Calculated properties

* a vacancy of Se beside a vacancy of Se across the layer in free-standing monolayer 2H-WSe2: HSE06 (remark: not checked against measurements) binding energy (positive if they attract) (between neutral defects) 0.47 eV